Computed values

RPBE on r2SCAN geometries gives tantalum impurity atoms dissolved in molybdenum monophosphide (MoP) in P-6m2, no. 187 (chemical-potential range limited by precipitation of the pure elements or by vacancies forming spontaneously, without other compounds as competing phases) (remark: not checked against measurements) an activation energy for interstitial diffusion at equilibrium under Mo-rich conditions, referenced to the most stable site of 8.25 eV and an activation energy for interstitial diffusion at equilibrium under P-rich conditions, referenced to the most stable site of 9.50 eV.

PBEsol on r2SCAN geometries predicts that platinum impurity atoms dissolved in tungsten semicarbide (W2C) in P-31m, no. 162 (chemical-potential range limited by precipitation of the pure elements or by vacancies forming spontaneously, without other compounds as competing phases) (remark: not checked against measurements) has an activation energy for interstitial diffusion at equilibrium under W-rich conditions, referenced to the most stable site of 4.70 eV and an activation energy for interstitial diffusion at equilibrium under C-rich conditions, referenced to the most stable site of 4.81 eV.

optB86b-vdW on r2SCAN geometries predicts that dissolved Zn in VN in P-6m2 (rich limits set by the pure elements or spontaneous vacancies, ignoring other compounds) (remark: not checked against measurements; a structure wasn't relaxed in its final electronic state) has an activation energy for interstitial diffusion at equilibrium under V-rich conditions, referenced to the most stable site of 7.28 eV and an activation energy for interstitial diffusion at equilibrium under N-rich conditions, referenced to the most stable site of 10.01 eV.

RPBE on r2SCAN geometries gives rhodium impurity atoms dissolved in hafnium metal (Hf) in P6_3/mmc, no. 194 (remark: the same calculation in r2SCAN missed its lab check) a Q_int (equilibrium, from the most stable site) of 1.80 eV.

optB86b-vdW on r2SCAN geometries gives tin impurity atoms dissolved in dipalladium silicide (Pd2Si) in P-62m, no. 189 (chemical-potential range limited by precipitation of the pure elements or by vacancies forming spontaneously, without other compounds as competing phases) (remark: not checked against measurements; a lower, disordered structure isn't counted; this route is in doubt) an activation energy for interstitial diffusion at equilibrium under Pd-rich conditions, referenced to the most stable site of 5.01 eV and an activation energy for interstitial diffusion at equilibrium under Si-rich conditions, referenced to the most stable site of 2.99 eV.

PBEsol on r2SCAN geometries gives osmium impurity atoms dissolved in tantalum mononitride (TaN) in P-62m, no. 189 (chemical-potential range limited by precipitation of the pure elements or by vacancies forming spontaneously, without other compounds as competing phases) (remark: not checked against measurements; may not be converged with the cell's size; this route is in doubt) an activation energy for interstitial diffusion at equilibrium under Ta-rich conditions, referenced to the most stable site of 7.23 eV and an activation energy for interstitial diffusion at equilibrium under N-rich conditions, referenced to the most stable site of 9.92 eV.

optB86b-vdW on r2SCAN geometries predicts that dissolved Be in Ti in P63/mmc (remark: the same calculation in r2SCAN missed its lab check) has a Q_int (equilibrium, from the most stable site) of 1.84 eV.

PBEsol on r2SCAN geometries gives cadmium impurity atoms dissolved in molybdenum monocarbide (MoC) in P-6m2, no. 187 (chemical-potential range limited by precipitation of the pure elements or by vacancies forming spontaneously, without other compounds as competing phases) (remark: not checked against measurements) an activation energy for interstitial diffusion at equilibrium under Mo-rich conditions, referenced to the most stable site of 8.37 eV and an activation energy for interstitial diffusion at equilibrium under C-rich conditions, referenced to the most stable site of 8.82 eV.